Calculated properties

Task: estimate the MS2 result for delta3-MoN.
Answer: density of states within about 0.4 eV of the Fermi energy 0.385 states/eV per atom

Q: What does DFT-LDA give for Nb₂TiWO₈ (Cm)?
A: The density of states within about 0.4 eV of the Fermi energy is 0.355 states/eV per atom.

Q: What does SCAN give for ZnNb₂Se₆ (P4₂/mnm)?
A: The density of states within about 0.4 eV of the Fermi energy is 0.424 states/eV per atom.

Task: estimate the DFT-LDA result for Sn₄Si₄C₅Ge₃ (P3m1) (P = 3 GPa).
Answer: density of states within about 0.4 eV of the Fermi energy 0.151 states/eV per atom

Q: What does DFT-LDA give for ZrTi₄Nb₃N₈ (R3m) (P = 20 GPa)?
A: The density of states within about 0.4 eV of the Fermi energy is 0.364 states/eV per atom.

Task: estimate the revTPSS result for W2TiTaO8 (Cm) (on the lattice of W2TiVO8).
Answer: density of states within about 0.4 eV of the Fermi energy 0.179 states/eV per atom

Task: estimate the DFT (PBEsol) result for Ag2Co2AlGaO6 (Pmm2) (remark: not the ground state).
Answer: density of states within about 0.4 eV of the Fermi energy 0.427 states/eV per atom, spin polarization P close to the Fermi level -89.29 % and maximum site-projected spin moment 2.536 μ_B

Task: estimate the WC result for Fe5NiTe6 (P-3m1).
Answer: density of states within about 0.4 eV of the Fermi energy 1.050 states/eV per atom, spin polarization P close to the Fermi level -36.22 % and maximum site-projected spin moment 1.950 μ_B